Computed values

Within RPBE//rev-vdW-DF2, H loss from adsorbed Mo(NH)Br to give MoNBr* and H* on β-Mo2N(001) with Mo/N termination (remark: this method puts whole depositions too far uphill) is found to have a reaction energy at infinite separation of the adsorbed species of -0.01 eV.
the dissociation of adsorbed Al(CH3CH(CH2)CH3)F into adsorbed AlF and CH3CH(CH2)CH3 on Al-terminated RuAl(100) was studied in r2SCAN+rVV10//rev-vdW-DF2 (remark: this method puts whole depositions too far uphill), where its reaction energy at infinite separation of the adsorbed species equals 0.72 eV.
Within r2SCAN+rVV10, the reaction [C5H7O2]* + Ru(chd)(CO)3 → [C5H7O2]Ru(chd)(CO)2* + CO (Ru(chd)(CO)3 = tricarbonyl(1,3-cyclohexadiene)ruthenium) at a full inhibitor layer of acetylacetone (enol) (bound by Hacac + NH2* → C5H7O2* + NH3; 3.4 per nm²), less one molecule per cell, on amorphous Si3N4 with 4.3×10¹⁴ cm⁻² NH2 and 4.3×10¹⁴ cm⁻² NH (1.16 nm² cell) (remark: not checked against measurements; its edge-sharing tetrahedra may be unusually reactive; one patch of a glass that a learned potential made; the separated products may be too high; the slab has a lower form) is found to have a net reaction energy with reactants and products at infinite separation of 0.82 eV.
The reaction Ge-O + H2O → Ge-OH + H-O of one molecule with one Ge-O bond in amorphous GeO2 network (at one 1.75 Å bond picked as typical, with the attacked Ge bonded to 4 O, and the leaving O to 2 Ge at an angle of 122° to the bond) was studied in r2SCAN+rVV10 (remark: this method missed its lab check on reaction energies; a learned potential made the glass; the attacked bond doesn't fully break), where its energy of reaction from the separated gas molecule and glass, negative when energetically favored equals 0.08 eV.
the reaction CH3C* → CH2C* + H* on Al/Ir-terminated IrAl(110) was studied in r2SCAN+rVV10//rev-vdW-DF2 (remark: not checked against measurements), where its reaction energy at infinite separation of the adsorbed species equals 0.01 eV.
Within optB88-vdW//r2SCAN+rVV10, the reaction HfCl4 → HfCl3* + Cl* at a full inhibitor layer of thiophene (bound by thiophene → C4H4S*; 2.7 per nm²), less one molecule per cell, on bare (110) face of tungsten (1.48 nm² cell) (remark: not checked against measurements) is found to have a ΔE, separated reactants → adsorbed products of -1.86 eV.
The reaction I* + H* → HI(g) (recombinative desorption) at two bonded surface atoms (Ge-I and Ge-H) on otherwise H-terminated Si(110) (1.25 nm² cell) was studied in HSE06-D3(BJ)//r2SCAN+rVV10 with a ωB97M-V cluster correction (remark: not checked against measurements), where its overall reaction energy, products separated equals 2.57 eV, its reaction energy with products still adsorbed equals 2.06 eV and its desorption energy of the gaseous product equals 0.51 eV.
Within rev-vdW-DF2//r2SCAN+rVV10, the etch step *RhF2 + *F → RhF3(g) (the Rh is an adatom, and takes F from the terrace) on Rh(111) with its terrace covered by 4.0 F per nm² (0.99 nm² cell) (remark: not checked against measurements; its electronic state is in doubt; r2SCAN+rVV10's magnetism here may be an artefact) is found to have a ΔE_rxn (to adsorbed products) of 0.41 eV and a reaction energy, final state the adsorbed product in its most stable form found of 0.02 eV.
the surface step AlH3* + ScI3* → AlH3I* + ScI2* on the Al/Sc-terminated (111) face of Al3Sc was studied in rev-vdW-DF2 (remark: this method puts whole depositions too far uphill; a pose with a barely broken bond is lower), where its reaction energy at infinite separation of the adsorbed species equals 1.48 eV.
Within r2SCAN+rVV10//rev-vdW-DF2, CH3CO* dissociation into CH3* and CO* on Ru(10-11) (remark: not checked against measurements) is found to have a reaction energy at infinite separation of the adsorbed species of -0.60 eV.
the reaction SiCH3* + H* → CH4* + Si* on Si-terminated ZrSi2(021) (axes c < a < b) was studied in r2SCAN+rVV10//rev-vdW-DF2 (remark: not checked against measurements), where its reaction energy at infinite separation of the adsorbed species equals 0.73 eV.
Within PBE0-D3(BJ) on r2SCAN+rVV10 geometries, the reaction Si-C + HCl → Si-Cl + H-C of one molecule with one Si-C bond in hydrogenated amorphous silicon carbonitride (SiCN:H) with 39% H (modelled as Si36N22C28H54) (at one 1.91 Å bond picked as typical, with the attacked Si bonded to 1 N and 3 C, and the leaving C to 4 Si at angles of 99°, 102° and 108° to the bond) (remark: the same calculation in r2SCAN+rVV10 missed its lab check on reaction energies; the glass is a bond-switching model; the molecule splits at another bond first) is found to have an energy of reaction from the separated gas molecule and glass, negative when energetically favored of 0.27 eV.